compound  symmetry  case  method  result
Sb₂S₃ (diantimony trisulfide)  P1̄  -  r2SCAN+D3(BJ)  lattice constant a 6.210 Å; lattice constant b 8.821 Å; lattice constant c 10.71 Å
L21 InCu₂Ho  -  Mn_Cu, 1 out of 16  GGA-PBEsol  lattice constant a 6.543 Å; mean distance from the doped site to its 8 nearest neighbours 2.867 Å; change in volume per atom 0.336 %
ZrAgYS₄  Imma  -  r²SCAN  lattice constant a 7.617 Å; lattice constant b 7.897 Å; lattice constant c 11.02 Å
Ba3SrTa2O9  P-3m1  Zn substituting for Ta, 1 in 4  r²SCAN  lattice constant a 5.932 Å; lattice constant c 7.573 Å; mean distance from the doped site to its 6 nearest neighbours 2.031 Å; change in volume per atom -0.996 %
Ta3Nb5N8  P3m1  O substituting for N (site 6 of 8), 12.5% O  r²SCAN  lattice constant a 2.942 Å; lattice constant c 23.28 Å; mean distance from the doped site to its 6 nearest neighbours 2.308 Å; change in volume per atom 0.592 %
Mg₂C (magnesium methanide)  Fm3̄m  Pd_Mg, 1 out of 32  r²SCAN  lattice constant a 5.422 Å; mean distance from the doped site to its 4 nearest neighbours 2.464 Å; change in volume per atom 0.008 %
Ba3NiN2O  P4/mmm  P substituting for O, 1 in 4  r²SCAN  lattice constant a 4.110 Å; lattice constant c 9.311 Å; mean distance from the doped site to its 6 nearest neighbours 3.022 Å; change in volume per atom 4.774 %
Ni₂Y₅Te  Fmmm  -  r²SCAN  lattice constant a 10.90 Å; lattice constant b 10.90 Å; lattice constant c 13.22 Å
AlIr₅Mg₂B₂  P4/mbm  Co_Ir (4-fold site), 1 out of 20  r²SCAN  lattice constant a 9.352 Å; lattice constant c 2.917 Å; mean distance from the doped site to its 4 nearest neighbours 2.159 Å; change in volume per atom -0.846 %
Ga₃PdSc₄  Pmm2  Hf_Sc (next to 7 Ga), 1 out of 16  r²SCAN  lattice constant a 3.521 Å; lattice constant b 4.181 Å; lattice constant c 10.45 Å; mean distance from the doped site to its 7 nearest neighbours 2.853 Å; change in volume per atom -0.431 %
LaCaSe₂  P4/mmm  K_La, dopant: K, 25%  r²SCAN  lattice constant a 4.294 Å; lattice constant c 6.085 Å; mean distance from the doped site to its 6 nearest neighbours 3.089 Å; change in volume per atom 2.037 %
ordered Hf₀.₇₅Ti₀.₂₅Se₁.₅Te₀.₅  P2/m  -  r2SCAN+D3(BJ)  lattice constant a 6.507 Å; lattice constant b 3.739 Å; lattice constant c 12.72 Å